Simulation summary

trigonal HfNbCS in #164; MACE-MPA-0 (machine-learned potential); volume 14 Å³/atom